Calculated properties

| Crystal | Symmetry | Case | Method | Result | experiment |
|---|---|---|---|---|---|
| AuCu<sub>2</sub>Zn (100) surface | I-4m2 | film 3.8 angstroms in thickness | HSEsol | density of states within about 0.2 eV of the Fermi level 0.249 states/eV per atom | - |
| HfS<sub>3</sub> | P2<sub>1</sub>/m | Ru<sub>S</sub> (site 2 of 3), 4.17% Ru-doped | DD-RSH-CAM | calculated widest gap near the Fermi level 1.823 eV; calculated gap between filled and empty levels 1.823 eV; net spin moment of the cell 2 μB; largest spin moment on one atom 1.505 μB | undoped HfS3 (ZrSe3 type, P21/m): optical gap 2.8 eV (optical absorption) |
| Hf<sub>2</sub>MnRh | P4/mmm | neutral Rh<sub>Mn</sub>, 32-atom supercell, referenced to the pure elements | PBEsol | defect formation energy -0.82 eV | - |
| AgNiO<sub>2</sub> | C2/m | - | PBEsol+DMFT | calculated band gap 0.00 eV | - |